First-principles data

Task: estimate the DD-r²SCAN result for the point defect Cr_Si in sinoite (Si2N2O) (spin magnetic moments of 2 and 3 μB in charge states 0 and -1, respectively) (remark: from an extrapolated curve; such barriers missed their lab check, and real ones can be far lower).
Answer: classical capture barrier from the configuration-coordinate curves (electron capture at charge 0) 2.03 eV and classical capture barrier from the configuration-coordinate curves (hole capture at charge -1) 1.51 eV